First-principles data

r²SCAN gives an O atom (bonded to 3 In and 1 Ga; 2.95 Å from the defect) at an O vacancy (charge 0; the missing O was bonded to 1 In, 1 Ga and 1 Zn; nearest metals Zn at 1.3 Å, Ga at 2.0 Å, In at 2.4 Å, Ga at 3.2 Å and Ga at 3.5 Å) in amorphous InGaZnO₄ quenched at 270 K/ps (remark: such values missed their lab check; a learned potential made the glass) a quadrupole coupling C_Q of ¹⁷O of -2.14 MHz and a field-gradient asymmetry η of 0.79.